Crystal, Case, Functional, Remark, Change in adsorption energy from the clean surface (positive if weaker) [eV]
Mo(PhEt) adsorbed on Mo(110) precovered with 8.0 O per nm², "1.12 nm² cell, PhEt: ethylbenzene", optB88-vdW//rev-vdW-DF2, the same calculation in rev-vdW-DF2 missed its lab check on clean surfaces; it binds differently on the clean surface, 0.78
hydrogen adatom on CO-precovered ruthenium (0001) (7.5 × 10¹⁴ CO per cm²), slab area 1.59 × 10⁻¹⁴ cm² per cell, optB88-vdW//rev-vdW-DF2, the same calculation in rev-vdW-DF2 missed its lab check on clean surfaces; the clean surface's cell may differ in width, 0.11